Calculations on MoCr₃Rh₄ [I4/mmm] with SevenNet-l3i5 (machine-learned potential) (remark: not the ground state) yield a min. optical phonon freq. at Γ (imag. as negative) of -48.64 cm⁻¹.